Simulation summary

At the r2SCAN level, S substituting for Al at the coincidence interface of NiAl(110) with Ta-terminated WC-type TaN(0001) (most stable site, one solute atom per 1.51 nm², matched at 13:20 surface cells, rotated by 16.1°, TaN strained by 1.5% and -0.6%) (remark: an idealized interface, with no sites tried inside the TaN) shows a shortest S-Ni distance from the solute of 2.17 Å, a shortest S-Ta distance from the solute of 2.50 Å, a shortest S-Al distance from the solute of 2.73 Å, a Bader charge of the S solute of -0.98 e and a Voronoi volume of the S solute of 10.5 Å³.